Crystal	Space group	System	Theory	Remark	Binding energy (positive if they attract) (In_Hf(+1) + Si_Hf(+1) → In_Hf–Si_Hf(+2)) [eV]
monoclinic HfO2	P21/c	In on Hf's site next to Si on Hf's site	PBE0	the host may rearrange around In_Hf–Si_Hf(+2); the host may rearrange around In_Hf(+1)	0.49